Simulation summary

reaction Ti(cyclo[CCHCHCHCH])(Cp)* → Ti(Cp)* + cyclo[CCHCHCHCH]* on Si-terminated TiSi(210) (axes b < c < a) / RPBE//rev-vdW-DF2 / energy barrier for the surface reaction from the adsorbed initial state 0.33 eV
the reaction CCC(CH3)CO* → CCC(CH2)CO* + H* on Ru(10-15) / rev-vdW-DF2 (remark: this method missed its lab check) / energy barrier for the surface reaction from the adsorbed initial state 0.86 eV
surface reaction RhCl(CO)2* → Rh(CO)2* + Cl* on the Si-terminated MnP-type RhSi(011) surface (axes b < a < c) / rev-vdW-DF2 (remark: this method missed its lab check; it probably has a faster way to split) / energy barrier for the surface reaction from the adsorbed initial state 0.17 eV / transition-state energy relative to the gas-phase reactant -3.36 eV
CHNH2(ads) → NH2(ads) + CH(ads) on F-covered Ir(111), initial F coverage 9.7 atoms nm⁻², slab cell with a surface area of 1.03 nm² / optB88-vdW//rev-vdW-DF2 (remark: the same calculation in rev-vdW-DF2 missed its lab check on clean surfaces' barriers) / energy barrier for the surface reaction from the adsorbed initial state 1.40 eV / Ea of the reverse step, with the products adsorbed apart as the reference 1.02 eV / TS energy shift, covered minus clean surface, gas-referenced -0.75 eV
SiCl2CH2CHCH2* decomposition to CH2CHCH2* + SiCl2* on an Si-terminated IrSi(011) slab with axes labelled so that b < a < c / RPBE//rev-vdW-DF2 / energy barrier for the surface reaction from the adsorbed initial state 0.78 eV
*SiClOCH(CH2N(CH3)2)(CH3) → *SiOCH(CH2N(CH3)2)(CH3) + *Cl on NiSi(111) (Ni/Si-term.) / r²SCAN+rVV10//rev-vdW-DF2 (remark: the same calculation in rev-vdW-DF2 missed its lab check) / energy barrier for the surface reaction from the adsorbed initial state 0.42 eV
AlCl4(a) → AlCl3(a) + Cl(a) on IrAl(110)-Al/Ir / RPBE//rev-vdW-DF2 (remark: an earlier saddle may be higher) / energy barrier for the surface reaction from the adsorbed initial state 0.48 eV
SiH2I(a) → SiH2(a) + I(a) on CoSi(100)-Co/Si / r²SCAN+rVV10//rev-vdW-DF2 (remark: the same calculation in rev-vdW-DF2 missed its lab check; the saddle has no imaginary mode on a rigid slab; the slab's lower magnetic state isn't used) / energy barrier for the surface reaction from the adsorbed initial state 0.17 eV
elementary step *CH3C(O)2CHC(CH3)O → *acac + *O over Rh(211), acac: acetylacetonate / RPBE//rev-vdW-DF2 / energy barrier for the surface reaction from the adsorbed initial state 0.16 eV
the reaction SiBr3CH3* → SiBr3* + CH3* on Si-terminated tetragonal WSi2(112) / RPBE//rev-vdW-DF2 (remark: the reactant is unbound in this method, so this means little) / energy barrier for the surface reaction from the adsorbed initial state 1.59 eV
CH3N(CH3)CH2C(CH3)O(a) → CH3CCH2N(CH3)CH3(a) + O(a) on NiAl(110)-Al/Ni / rev-vdW-DF2 (remark: this method missed its lab check) / energy barrier for the surface reaction from the adsorbed initial state 0.59 eV / transition-state energy relative to the gas-phase reactant -1.01 eV
decomposition of adsorbed Al(N(CH3)2)(Me-amd) to adsorbed Al(Me-amd) and adsorbed N(CH3)2 on the Al/Rh-terminated (110) surface of RhAl, Me-amd: N,N'-dimethylacetamidinate / rev-vdW-DF2 (remark: this method missed its lab check) / energy barrier for the surface reaction from the adsorbed initial state 0.84 eV
the reaction Al(N(CH3)3)* → Al* + N(CH3)3* on Al-terminated RuAl(100) / RPBE//rev-vdW-DF2 (remark: only an estimate, as no saddle converged) / energy barrier for the surface reaction from the adsorbed initial state 0.30 eV
the reaction SiI3* → SiI2* + I* on Sc/Si-terminated ScSi(010) (axes c < a < b) / RPBE//rev-vdW-DF2 (remark: the program warned about an electronic state; the saddle is mainly another motion than the bond's breaking; a reactant or product has no intact minimum; further bonds break past the saddle) / energy barrier for the surface reaction from the adsorbed initial state 0.29 eV
*SiIN(CH3)2 → *N(CH3)2 + *SiI on the Si-terminated (110) facet of Mo3Si / RPBE//rev-vdW-DF2 / energy barrier for the surface reaction from the adsorbed initial state 0.62 eV
CH3CHOH(a) → CH2CHOH(a) + H(a) on the Mo(110) facet / RPBE//rev-vdW-DF2 / energy barrier for the surface reaction from the adsorbed initial state 0.51 eV
SiH2Cl* ⟶ SiHCl* + H* at the Ni-terminated (100) facet of δ-phase Ni2Si (lattice constants b < a < c) / r²SCAN+rVV10//rev-vdW-DF2 (remark: the same calculation in rev-vdW-DF2 missed its lab check; the top lies below the separated reactants or products) / energy barrier for the surface reaction from the adsorbed initial state 0.34 eV
bond scission step SiH2N(C(CH3)(NCH(CH3)2))(CH(CH3)2)(a) → SiHN(C(CH3)(NCH(CH3)2))(CH(CH3)2)(a) + H(a) on the Cu(111) facet / optB88-vdW//rev-vdW-DF2 (remark: the same calculation in rev-vdW-DF2 missed its lab check) / energy barrier for the surface reaction from the adsorbed initial state 0.60 eV
W(110) surface reaction Cp → cyclo[CCHCHCHCH] + H (all species adsorbed) / RPBE//rev-vdW-DF2 / energy barrier for the surface reaction from the adsorbed initial state 0.94 eV
SiF2I* dissociation to SiFI* and F* on C54-phase TiSi2(131) with mixed Si/Ti termination (indexed with a < b < c) / rev-vdW-DF2 (remark: this method missed its lab check) / energy barrier for the surface reaction from the adsorbed initial state 0.64 eV
the reaction Al(N(CH3)2)(iPr-amd)* → Al(iPr-amd)* + N(CH3)2* on Al/Co-terminated CoAl(110), iPr-amd: N,N'-diisopropylacetamidinate / rev-vdW-DF2 (remark: this method missed its lab check) / energy barrier for the surface reaction from the adsorbed initial state 0.67 eV
elementary step AlCl2F* → AlCl2* + F* on the Al-terminated (110) surface of γ-TiAl / r²SCAN+rVV10//rev-vdW-DF2 (remark: the same calculation in rev-vdW-DF2 missed its lab check; the slab's lower magnetic state isn't used) / energy barrier for the surface reaction from the adsorbed initial state 0.72 eV / transition-state energy relative to the gas-phase reactant -1.59 eV
the reaction Al(CH3O)Cl* → AlCl* + CH3O* on Al-terminated Al3Ta(110) / optB88-vdW//rev-vdW-DF2 (remark: the same calculation in rev-vdW-DF2 missed its lab check; the saddle has no imaginary mode on a rigid slab) / energy barrier for the surface reaction from the adsorbed initial state 0.78 eV
elementary step CCCCC* → CCCC* + C* on Al3Sc(111) with mixed Al/Sc termination / RPBE//rev-vdW-DF2 / energy barrier for the surface reaction from the adsorbed initial state 1.63 eV